First-principles data

When a sheet of HfZrSnS6 is calculated with DFT-PBE (remark: doubtful: the cell and its end members may not have kept one structure), the mixing energy relative to isostructural Hf2ZrS6 and ZrSn2S6 sheets is 20.88 meV atom⁻¹.